{"formula": "Sc4S", "sg": "Cmce", "xc": "SevenNet-0 (machine-learned potential)", "cell volume per atom [A^3/atom]": 22.7}